Na2Li2TiS2O2 (C2/m) (at a pressure of 16 GPa) was studied in r²SCAN, where its onset of strong absorption (10 per μm) equals 1.819 eV, its reflectance at 589 nm equals 24.98 %, its refractive index at 589 nm equals 2.690, its extinction coefficient at 589 nm equals 0.853, its refractive index at 193 nm equals 2.293 and its extinction coefficient at 193 nm equals 0.738.
Within r²SCAN+rVV10, SiSb4Se7 (P-3m1) (lattice fixed to that of SiBi4Se7) is found to have a bulk modulus of 22 GPa.
Ge3Si2C (P3m1) (at a pressure of 8 GPa) was studied in LDA, where its theoretical band gap equals 0.00 eV.
Mg3Zn3Se5Te (P3m1) was studied in GGA-PBEsol, where its volume equals 25.2 Å³ per atom.